Calculations on Ge on Si's site in WSi2 (I4/mmm) with r2SCAN (remark: not checked against measurements; may not be converged with the cell's size) yield a solution energy (against bulk Ge and bulk Si) of 0.80 eV.

With LAK on r2SCAN geometries, we obtain for an O atom (bonded to 1 In and 2 Ga; 3.70 Å from the defect) at an O vacancy (charge 0; the missing O was bonded to 2 In and 1 Ga; nearest metals Ga at 1.5 Å, In at 2.4 Å, In at 2.5 Å, Zn at 2.9 Å and Ga at 2.9 Å) in a-InGaZnO (In:Ga:Zn = 2:3:1) (remark: such values missed their lab check; a learned potential made the glass) a quadrupole coupling C_Q of ¹⁷O of 4.32 MHz.

With DD-r2SCAN, we obtain for Mg on Ga's site next to a vacancy of N in wurtzite GaN (P63mc) (net spin 0 μB at charge +2 and 1 μB at charge +1) (remark: one charge is never the lowest (negative U); such values missed their lab check) a vertical emission energy if radiative (electron capture at charge +2) of 1.67 eV, a vertical photoionization energy (electron release from charge +1) of 3.55 eV, a vertical emission energy if radiative (hole capture at charge +1) of 0.14 eV and a vertical photoionization energy (hole release from charge +2) of 2.02 eV.

Calculations on the gas-phase ion-pair formation e⁻ + HfF2(NMe2)2 → HfF2(NMe2)⁻ + NMe2⁺ (rearranged) + e⁻ with r2SCAN-D4//ωB97X-D3(BJ) (remark: not checked against measurements) yield a thermochemical threshold energy at 0 K of 9.21 eV.

Calculations on the reaction Co(tmeda)Cl2* → CoCl2* + tmeda* on Si-terminated CoSi2(111) precovered with 8.1 Cl per nm² (1.49 nm² cell, tmeda: tetramethylethylenediamine) with optB88-vdW//rev-vdW-DF2 (remark: the same calculation in rev-vdW-DF2 missed its lab check on clean surfaces' barriers; the surface itself rearranges; the clean surface was searched harder than the layer; only an estimate, as no saddle converged; it binds differently on the clean surface) yield an energy of the transition state less that on the clean surface, both relative to the gas of 2.87 eV.

With HSE06 ΔSCF, we obtain for an N atom (bonded to 1 H at 1.01 Å and 2 Si at 1.68 to 1.72 Å; 1.5 Å from the defect's centre; 4.8 Å into the amorphous Si3N4 from the interface at the Ga face (0001) of GaN) at an N vacancy (charge +3; 3.7 Å into the amorphous Si3N4 from the interface at the Ga face (0001) of GaN) in a stack of Si3N4 on the polar faces of GaN (remark: atoms' shifts narrowly missed their lab check; one small model of the interface; includes a wider rearrangement of the stack; a bond of the stack has broken; a lower structure may be missing; includes this model's interface dipole) a core-level N 1s binding-energy shift (relative to the mean line inside the GaN without the defect) of 1.83 eV.

With HSE06, we obtain for a Co atom occupying a Si lattice site (Co_Si) in 3C-SiC (3C polytype, charge -2, spin 3/2, about Td symmetry, nucleus: Co with 4 C at 2.02 Å, part of the defect and with the most spin) a net spin on the atom (in its Voronoi cell) of 2.465 electrons, a net s spin on the atom (in its PAW sphere) of 0.014 electrons, a net p spin on the atom (in its PAW sphere) of 0.108 electrons and a net d spin on the atom (in its PAW sphere) of 2.244 electrons.

Calculations on CO adsorbed on bare Si(111), with adatoms and rest atoms (2×2) (adsorbed without dissociation, 0.65/nm²) with r2SCAN+rVV10 (remark: this method missed its lab check; at best metastable, as a reacted form is lower in r2SCAN+rVV10) yield an adsorption energy (negative if bound) of -0.24 eV.

Calculations on a rearranged form of bare C54-TiSi2(001), after adsorbing 11.5 S per nm² (cell area 1.57 nm²) with r2SCAN+rVV10 (remark: a rebuilt layer, which a real surface needn't reach; from a provisional projection) yield a mean S-Ti ICOHP (added S bonded to 4 Ti) of -2.34 eV and a mean S-Ti bond order ICOBI (added S bonded to 4 Ti) of 0.43.

Calculations on atomic Cl adsorbed on Si-terminated TaSi2(10-12) precovered with 3.9 N(CH3)2 per nm² (1.53 nm² cell) with rev-vdW-DF2 yield a net Bader charge on the adsorbate of -0.70 e, a work function change on adsorption of -0.02 eV and a highest harmonic wavenumber of the adsorbate of 224 cm-1.

With HISS, we obtain for a regular Si-N bond in the near-interface region between nitrided SiO2 and the polar faces of 4H-SiC (0.3 Å into the amorphous SiO2 from interface 1, the Si face, (0001), of 4H-SiC against nitrided SiO2, total charge 0, reaction: among the atoms of Si-N + HCl, a step that breaks Si-C and Cl-H and forms Si-Cl, Si-C and N-H) (remark: one path at one site in one model; a more direct path may be much lower; more than one step, with one saddle converged; not checked against measurements) an energy of the transition state relative to the neutral site alone and HCl in the gas of 2.29 eV.

Calculations on Ir on Al's site in Ga7AlAs8 (F-43m) (an ordered alloy, with the pure elements as reservoirs) with rev-vdW-DF2 with HSE06 band edges (remark: a lower state may be missing; not checked against measurements) yield a formation energy with Fermi level in mid gap of 2.60 eV and a most stable charge with Fermi level in mid gap of 0.00 e.

Calculations on a Ga atom (bonded to 4 O; to 5 O without the defect; 2.36 Å from the defect) at an O vacancy with one H 2.9 Å away (charge -1; as H on metal; the missing O was bonded to 4 Ga; the metals nearest to the vacant site are Ga at 1.4 Å, Ga at 1.5 Å, Ga at 2.4 Å, Ga at 3.5 Å and Ga at 3.8 Å) in amorphous In-Ga mixed oxide with a molar In-to-Ga ratio of 1:5 with HSE06 on r2SCAN geometries (remark: such values missed their lab check; a learned potential made the glass; metals trap two of the electrons, and in HSE06 such forms are almost never as stable as charge +1) yield a quadrupole coupling C_Q of ⁷¹Ga of -16.5 MHz.

With LAK on r2SCAN geometries, we obtain for an O atom (bonded to 1 In and 3 Ga; 2.71 Å from the defect) at an O vacancy holding two H (charge 0; as two H on metals; the missing O was bonded to 2 Ga; nearest metals Ga at 1.7 Å, Ga at 1.9 Å, Ga at 2.6 Å, In at 3.4 Å and In at 3.5 Å) in amorphous In-Ga mixed oxide with a molar In-to-Ga ratio of 1:2 (remark: such values missed their lab check; a learned potential made the glass; includes a lasting rearrangement of the glass) a quadrupole coupling C_Q of ¹⁷O of 2.19 MHz.

With HSE06, we obtain for a Si dangling bond (backed by two N and one O) with added O near the interface of Si4O5N2 on Si(001) (4.1 Å deep in a-Si4O5N2, measured from interface 1) (remark: one site in one model; the passivant also bonds to other atoms; its rebonding leaves an atom further out short of a bond; this method missed its lab check) an isotropic Si-29 hyperfine coupling of the atom with the most spin (charge state 0) of -364.5 MHz.

With r2SCAN, we obtain for a Ba–vacancy defect pair (Ba_Hf–V_O) in monoclinic HfO2 (global-minimum configuration found for each charge state) (remark: not checked against measurements) a transition level above valence band (0/-1) of 3.91 eV, a pressure coefficient of the transition level's height above the valence band (0/-1) of 17 meV/GPa and a pressure coefficient of the transition level's depth below the conduction band (0/-1) of -11 meV/GPa.

With RPBE at r2SCAN's lattice, we obtain for B on Ga's site next to Cu on Ga's site in zinc-blende GaAs (F-43m) (charge -2, Cs symmetry, local vibrational mode: the 2nd highest of 3) a harmonic wavenumber (64-site cell, one k-point) of 504 cm-1.

Calculations on one P atom on suspended single-layer 1H-MoS2 with one upper-face S replaced by O with r2SCAN+rVV10 (remark: not checked against measurements) yield a further energy gain over its best ordinary site (at a site where it displaces an atom of the sheet, at coarser settings) of 1.76 eV.

With ωB97M-V/SMD//B3LYP-D4, we obtain for the second transition state in the aqueous cleavage of the Si-Si bond of Si(OH)3-Si(SiH3)3 (a cluster model of silicon) by HF2⁻ (3 further explicit waters, etchant at 1 mol/L, associative path; at this point: Si-Si breaks) a Si-Si Wiberg bond order (bond to the leaving group) of 0.25, an intrinsic atomic orbital charge on the central Si of 1.90 e and an intrinsic atomic orbital charge on the leaving Si of -0.55 e.

Calculations on Ag migration by the interstitial mechanism in NbC (Fm-3m) with PBEsol on r2SCAN geometries (remark: not checked against measurements; the ideal crystal is unstable in this method) yield a migration barrier (in all three dimensions) of 3.63 eV, a solution energy at the highest saddle (against bulk Ag) of 12.19 eV, an energy of the true interstitial above the lowest form, where it takes a host atom's site of 1.71 eV and a migration barrier as a true interstitial, never resting on a host atom's site of 1.93 eV.

With r2SCAN molecular dynamics, we obtain for the recoil ejection of AlCl from the surface of initially bare Al(110), then modified (added Cl: 13.3 per nm²) (kick along the outward normal to the group fragment of 1 Al and 1 Cl as a whole with ligands that it shared with its neighbours, which has 6 Al-Al and 1 Cl-Al bonds to the surface and whose Al lies 5.69 Å below the highest atom, 0.90 nm² cell at 0 K, one trajectory after a recoil of 6.039 eV, the departing fragment being the kicked atoms with any ligands that hung on them, less any that have broken away) (remark: may be off, as the trajectory didn't conserve energy well) a force pulling the departing fragment back (at 643.1 fs) of -0.65 eV/Å, a force pulling the departing fragment back (at 767.77 fs) of -1.29 eV/Å, a force pulling the departing fragment back (at 892.43 fs) of 0.13 eV/Å, a force pulling the departing fragment back (at 1013.2 fs) of -0.95 eV/Å, a force pulling the departing fragment back (at 1017.1 fs) of -0.96 eV/Å and a force pulling the departing fragment back (at 1032.68 fs) of -0.70 eV/Å.

Calculations on a polar o-phase (Pca21) ZrO2 (100) film with 6 layers of metal ions and vacuum on both sides (polar c axis, 1×2 surface cell (51 Å²), unpassivated, 1 Be_Zr + 1 V_O per cell, Be in the subsurface (second) cation layer) with one-shot HSE06 on r2SCAN+rVV10 orbitals and geometries (remark: not checked against measurements; the k-mesh can miss a band edge) yield an ionisation energy (face near the dopants) of 8.60 eV, an ionisation energy (far face) of 8.35 eV, an electron affinity (face near the dopants) of 3.38 eV, an electron affinity (far face) of 3.12 eV and a calculated band gap (counting any surface states) of 5.22 eV.

With r2SCAN+rVV10, we obtain for interstitial Na in rhombohedral Bi2Se3 (R-3m) a distance from the Na atom to its nearest neighbour, Se (charge +1) of 2.83 Å.

With HSE06, we obtain for an Al–Al defect pair (Al_B–Al_B) in hexagonal BN (q=+1, S=1/2, approx. C2, expt. lattice) a net spin on all the Al atoms of 0.00 electrons, a net spin on all the B atoms of 0.01 electrons and a net spin on all the N atoms of 0.98 electrons.

With PBEsol on rescaled r2SCAN geometries, we obtain for an isolated [110] nanowire with a diameter of 1.05 nm, made of cubic PtAl2 (Fm-3m) (modeled as a periodic Al14Pt7 cell of 21 atoms) (remark: partly reconstructed from the ideal cut) a density of states at the Fermi level of 0.465 states/(eV atom).

Calculations on Al replacing Ru at the coincidence interface of RuAl(110) with O-terminated α-quartz SiO2(0001) (antisite coverage of 1 per 1.26 nm², lattice matching 10:6 (surface cells), θ = 0°, ε(SiO2) = 1.1%, -1%) with RPBE (remark: not checked against measurements; an idealized interface, with no sites tried inside the SiO2; the partner has distorted; the host has moments that may be an artifact; the interface was relaxed in a higher electronic state) yield a segregation energy from a substitutional site in bulk RuAl (negative if bound) (most stable site) of -2.14 eV.

Calculations on an O atom (bonded to 4 In; 3.88 Å from the defect) at an O vacancy with one H 2.1 Å away (charge -1; as H on metal; the missing O was bonded to 3 In; the metals nearest to the vacant site are In at 1.6 Å, In at 1.8 Å, In at 2.1 Å, In at 3.6 Å and In at 3.8 Å) in amorphous In2O3 with r2SCAN (remark: not checked against measurements; a learned potential made the glass; it may ionize in a larger cell; metals trap two of the electrons, and in HSE06 such forms are almost never as stable as charge +1; without the cell's charged background, about 0.2 eV higher per unit of positive charge; with the core hole its sign may differ) yield an initial-state O 1s binding-energy shift (relative to its element's mean in the defect-free film) of 0.02 eV and an initial-state O 1s binding-energy shift (relative to the same atom without the defect) of -0.01 eV.

With LAK on r2SCAN geometries, we obtain for an O atom (bonded to 1 In, 1 Ga and 1 Zn; to 1 In, 1 Ga and 2 Zn without the defect; 1.81 Å from the defect) at interstitial H (charge -1; as a hydroxyl; nearest metals Zn at 2.5 Å, Zn at 2.5 Å, Zn at 2.7 Å, Ga at 2.8 Å and In at 3.1 Å) in a-InGaZnO (In:Ga:Zn = 1:1:2) (remark: such values missed their lab check; a learned potential made the glass; it may ionize in a larger cell; metals trap two of the electrons, and in HSE06 such forms are almost never as stable as charge +1; includes a lasting rearrangement of the glass) a quadrupole coupling C_Q of ¹⁷O of 3.64 MHz.

Calculations on an O atom (bonded to 1 Ga and 2 Zn; 2.71 Å from the defect) at an O vacancy holding one H (charge -1; as H on metal; the missing O was bonded to 4 Zn; nearest metals Zn at 1.8 Å, Zn at 1.8 Å, Zn at 2.0 Å, Zn at 2.2 Å and Ga at 3.1 Å) in amorphous Ga-Zn oxide (Ga:Zn = 1:2) with r2SCAN (remark: not checked against measurements; a learned potential made the glass; it may ionize in a larger cell; metals trap two of the electrons, and in HSE06 such forms are almost never as stable as charge +1; without the cell's charged background, about 0.2 eV higher per unit of positive charge; with the core hole its sign may differ) yield an initial-state O 1s binding-energy shift (relative to its element's mean in the defect-free film) of -0.22 eV and an initial-state O 1s binding-energy shift (relative to the same atom without the defect) of -0.25 eV.

With r2SCAN + transition-state theory, we obtain for H at an interstitial site in amorphous In-Ga-Sn oxide (In:Ga:Sn = 4:1:1 at. ratio) (155-atom supercell, sample 1) (remark: a learned potential made the glass; the activation energy is too high, to judge by measurements on In-Ga-Zn oxides) a log10 of the defect's diffusivity in cm²/s (charge +1, at 100 °C) of -18.9, a log10 of the defect's diffusivity in cm²/s (charge +1, at 200 °C) of -15.3, a log10 of the defect's diffusivity in cm²/s (charge +1, at 300 °C) of -13.0 and a log10 of the defect's diffusivity in cm²/s (charge +1, at 400 °C) of -11.4.

Calculations on an ordered monolayer of the amine C12H27N (R-NH2 → RNH2*, R = dodecyl) on unmodified NiAl (110) surface (surface density 4.33 molecules per nm², 1 in each cell) with rev-vdW-DF2 yield a number of gauche bonds in the tails of 0 per cell, a mean number of bonds to the surface of 1 per molecule and a bond length from the molecule's N to the surface's Al of 2.14 Å.

Calculations on a Ta atom (in C8H24N4Ta; bonded to 4 N, and to 2 O of the surface) of the adsorbed product of the step O-H* + Ta(NMe2)5 → O-Ta(NMe2)4* + HNMe2 on amorphous Ta2O5 with a surface OH density of 4.7 nm⁻² (adsorbed at an areal density of 0.79/nm²) with PBEsol ΔSCF on r2SCAN+rVV10 geometries (remark: not checked against measurements; one small patch, and a learned potential made the glass; the surface is metastable, as it has a lower form; the product may have lower forms; less sure for a transition metal in a compound) yield a core-level Ta 4f7/2 binding-energy shift (relative to Ta bonded to 5 N in gaseous Ta(NMe2)5) of -0.08 eV.